θ-Al2O3 [C2/m], N on O's site next to interstitial H, charge -1, spin 1/2, on the O site with 3 Al at a mean 1.83 Å, about Cs symmetry, nucleus: Al with 6 O at 1.78 to 2.03 Å, 4.69 Å from the atom with the most spin
functional: PBEsol on HSE06 geometries
remark: this charge is never the stable one; the isotropic part lacks core polarization
²⁷Al isotropic hyperfine coupling constant: 86.3 MHz
b(²⁷Al) = (A_∥ − A_iso)/2: 1.93 MHz

AlN, Be-Mg pair (Be_Al–Mg_Al), charge 0, spin 1, about C1 symmetry, nucleus: Al with 4 N at 1.87 to 1.92 Å, 3.79 Å from the atom with the most spin
functional: HSE06
remark: the isotropic part lacks core polarization
²⁷Al isotropic hyperfine coupling constant: -13.4 MHz
b(²⁷Al) = (A_∥ − A_iso)/2: 1.10 MHz